With r2SCAN, we obtain for LaNiAl2 (Cmcm) a calculated density of 5.263 g/cm³, a mean distance to the closest neighbouring atom of 2.586 Å, an a-axis lattice constant of 4.079 Å, a cell length b of 11.23 Å, a c of 6.930 Å and an average distance from the La site to its 13 nearest neighbors of 3.347 Å.
With r2SCAN, we obtain for rubidium cadmium hydride (Rb$_3$CdH$_5$) (I4/mcm) (ε$_{biax}$ = +0.8% in the (001) plane) an atomic volume of 22 A^3/atom.
With HSE06, we obtain for CdZnSeTe (I2$_1$2$_1$2$_1$) (under 4 GPa pressure) an a-axis lattice constant of 6.023 Å, a cell length b of 6.036 Å, a c of 11.84 Å, a calculated density of 5.929 g/cm³, a mean distance to the closest neighbouring atom of 2.524 Å and a min. Cd–1NN distance of 2.633 Å.
Calculations on the Rh-Al compound Rh$_3$Al$_5$ (P$\bar{6}$m2) with rSCAN yield an atomic volume of 15 A^3/atom.
Calculations on ZrCu2Ni2Ga (Imm2) with HSE06 yield an atomic volume of 13 A^3/atom.
With PET-OMAD-S (machine-learned potential), we obtain for the Zr-Au compound Zr$_7$Au (P4/mmm) (remark: doubtful: it relaxed to a cell whose proportions differ from the given one's by over 8%) a K$_0$ of 95 GPa.
With PET-MAD-S 1.6 (machine-learned potential), we obtain for the Ti-Cu compound TiCu$_2$ (P4/nmm) a K$_0$ of 127 GPa.
Calculations on ZnAl2SnN4 (I-4) with r2SCAN yield a directionally averaged hole effective mass (harmonic mean) of 0.595 mₑ.
With PBEsol, we obtain for YBi$_3$O$_2$S$_4$ (Cm) a formation enthalpy of -1.2 eV per atom.
Calculations on Al$_2$S$_2$Se (Imm2) with r2SCAN yield a min. optical phonon freq. at Γ (imag. as negative) of 63.96 cm^-1, an average κ$_L$ at 300 K of 15.75 W/(m·K) and an average lattice thermal conductivity of the isotopically pure crystal at 300 K of 16.48 W/(m·K).
With LDA+U, we obtain for BaSrMgMoO$_6$ (F$\bar{4}$3m) a relative permittivity ε$_r$ (electronic contribution, averaged over directions) of 4.754, a direction-averaged n(0) of 2.180 and a Δn (n$_e$ − n$_o$) of 0.000.
With revM11, we obtain for barium yttrium oxide (BaY$_2$O$_4$) (Fd$\bar{3}$m) (ε$_{biax}$ = +2.25% in the (110) plane) a computed E$_g$ of 9.7 eV.
With PBEsol, we obtain for Na4AuIBrCl (P2/m) (-0.8% uniaxial strain along [001]) an atomic volume of 27 A^3/atom.
With HSE06, we obtain for 2H-Si$_{0.5}$Ge$_{0.5}$ an atomic volume of 21 A^3/atom.
With PBEsol, we obtain for the Ag-Sc-Zr compound AgScZr$_2$ (Pmm2) (same cell size and shape as MgScZr$_2$) a D(E) averaged from about 0.2 eV below to about 0.2 eV above E$_F$ of 1.440 states/eV per atom, an average v$_F$ of 2.001 10⁵ m/s, a polarization-averaged intraband plasma energy of 3.545 eV and a ρ$_{0λ}$ averaged over transport directions of 11.06 10⁻¹⁶ Ω m².
With PBEsol, we obtain for Na2In3Cl5 (C2/m) a formation enthalpy of -1.2 eV per atom.
Calculations on wolframite-type InVO$_4$ with PBEsol yield a computed minimum direct energy gap of 1.663 eV.
Calculations on BaSO$_3$ (P2$_1$/m) (same cell size and shape as BaSeO$_3$) with HSE06+BSE yield a binding energy E$_b$ of the lowest-energy direct exciton of 1.388 eV, a lowest bright exciton energy of 4.548 eV and a real part of the complex refractive index at 589 nm with excitonic effects of 1.811.
With HSE06, we obtain for scandium indium aluminum nitride (Sc$_3$InAlN$_5$) (I4mm) a formation enthalpy of -1.4 eV per atom.
Calculations on Sc$_2$As$_2$STe$_5$ (R3m) with HSE06 yield a computed E$_g$ of 1.2 eV.
With PET-OMAD-S (machine-learned potential), we obtain for lanthanum yttrium sulfide (La$_3$YS$_4$) (Cmmm) a min. optical phonon freq. at Γ (imag. as negative) of 74.59 cm^-1.
With DD-r2SCANH, we obtain for GaAlAsSb (Pmc2$_1$) a computed E$_g$ of 0.9 eV.
Calculations on SnGe4Se2Te3 (Cm) with PET-MAD-S 1.6 (machine-learned potential) yield a formation enthalpy of -0.1 eV per atom.
Calculations on beta-BeO with PBEsol (remark: doubtful: two programs disagree under PBEsol) yield a linear CTE α$_{avg}$ (300 K) of 4.294 ppm/K and a mode-averaged Grüneisen parameter at T = 300 K of 0.860. As measured, BeO (P63mc) has a Grüneisen parameter of 1.27. As measured, BeO (wurtzite, P63mc) has a linear thermal expansion coefficient of 9 10⁻⁶/K (ceramic).